{"formula": "Al9CrO12(BO3)2", "sg": "P1", "xc": "HSE", "calculated band gap [eV]": 5.60}
{"formula": "CoPSe", "sg": "Pbca", "xc": "r2SCAN shifted to the HSE06 gap", "calculated onset above band gap [eV]": 0.44, "onset of direct absorption at 10 per μm [eV]": 2.17, "direct absorption at 589 nm [per μm]": 5.3, "efficiency of an ideal solar cell 0.5 μm thick by direct absorption [%]": 19.0}
{"formula": "AuSbO3", "sg": "C2/m", "xc": "r²SCAN", "interband ε2 (0.5 eV)": 0.46, "interband ε2 (0.75 eV)": 0.22, "interband ε2 (1 eV)": 0.15, "interband ε2 (1.25 eV)": 0.12, "interband ε2 (1.5 eV)": 0.10, "interband ε2 (2 eV)": 0.12}
{"formula": "LaCo3O6", "sg": "C2/m", "xc": "r²SCAN", "r2SCAN gap without the coupling [eV]": 1.88}
{"formula": "Sc5As4P", "sg": "I4/m", "xc": "r²SCAN", "field gradient Vzz (As) [×10²¹ V/m²]": 0.47, "field gradient's asymmetry (As)": 0.13, "quadrupole coupling size (As) [MHz]": 3.50, "highest NQR line (As) [MHz]": 1.75, "field gradient Vzz (P) [×10²¹ V/m²]": 0.50, "field gradient's asymmetry (P)": 0.00}
{"formula": "Ba2Ca2Bi2Se", "sg": "I4/mmm", "xc": "HSE", "calculated least direct gap [eV]": 0.99, "calculated band gap with spin-orbit coupling [eV]": 0.43, "calculated least direct gap with spin-orbit coupling [eV]": 0.43}
{"formula": "NaTi2I6", "sg": "C2", "xc": "HSE", "sizes of the largest moments within atomic spheres (Ti) [μB]": 1.65}
{"formula": "gamma′-Co4N", "xc": "r²SCAN", "wavelength (dip in reflectance) [nm]": 490, "reflectance (dip in reflectance) [%]": 40}
{"formula": "MnRu3Ga2", "sg": "Cmmm", "xc": "r²SCAN", "magnetisation [T]": 0.37, "spin polarisation at Fermi level [%]": 33}
{"formula": "KMgPuCl6", "sg": "P-31c", "xc": "r2SCAN+U", "nearest neighbours (Mg–Cl) [Å]": 2.52, "nearest neighbours (Pu–Cl) [Å]": 2.74, "nearest neighbours (K–Cl) [Å]": 3.15}
{"formula": "Ba4Mg3Ga2", "sg": "C2/m", "xc": "r²SCAN", "nearest neighbours (Mg–Ga) [Å]": 2.92, "nearest neighbours (Mg–Mg) [Å]": 3.02, "nearest neighbours (Ba–Ga) [Å]": 3.44}
{"formula": "Zn3FeCr8S16", "sg": "R3m", "xc": "r²SCAN", "bulk modulus [GPa]": 94}
{"formula": "IrSbBr6", "sg": "C2", "xc": "r2SCAN+rVV10 shifted to the HSE06 gap", "calculated onset above band gap [eV]": 0.26, "onset of direct absorption at 10 per μm [eV]": 3.37, "direct absorption at 589 nm [per μm]": 0.00, "efficiency of an ideal solar cell 0.5 μm thick by direct absorption [%]": 10.9}
{"formula": "Cd4GeS6", "sg": "Cc", "xc": "r²SCAN", "band centre from the valence band top (filled shells, S 3p) [eV]": -1.94}
{"formula": "NaSrBO3", "sg": "P21/c", "xc": "r²SCAN", "elastic constant (C46) [GPa]": -9.0}
{"formula": "Li3AmSb2", "sg": "P-3m1", "xc": "r²SCAN", "formation energy [eV per atom]": -0.86}